Calculated properties

* K3Lu3SeS5 (P31m): PBEsol static permittivity 12
* YAgO2 (P63/mmc), at 16 gigapascals: r²SCAN static permittivity 9
* CsCa2TaO5 (Immm): PBEsol static permittivity 26
* Li2LaScTe4 (P2/m): r²SCAN (remark: doubtful) static permittivity 31
* LaCdAsO (P4/nmm): PBEsol (remark: doubtful) static permittivity 28
* aluminium arsenide (AlAs), ε_biax = +1% in the (111) plane: PBEsol+D4 static permittivity 12 [lab value: unstrained AlAs (F-43m): static permittivity 10.06 (300 K)]
* FrBe2BO3F2 (R32): r²SCAN static permittivity 5
* TiSnO4 (I-4m2): PBEsol+U static permittivity 18
* Sc2GaAlN4 (P4/mmm): PBEsol (remark: doubtful) static permittivity 84
* InSbF6 (C2/m), +1.5% [100]/[010] shear strain: PBEsol static permittivity 9
* In2TeS (Pmn21), -1% uniaxial strain along [001]: PBEsol (remark: doubtful: it relaxed to a cell whose proportions differ from the given one's by over 8%) static permittivity 23
* BTaO4 (F-43m): LDA static permittivity 5
* Pb3MgSeTe3 (Amm2): PBEsol (remark: doubtful) static permittivity 64
* LiGaSeS (I212121), +1.5% biaxial strain in the (001) plane: r²SCAN static permittivity 8
* ZrO2 (C2/m): r²SCAN static permittivity 16 [lab value: ZrO2 (phase not stated): static permittivity 25 (gate dielectric)]
* BaMg5P4 (P-3m1): PBEsol static permittivity 20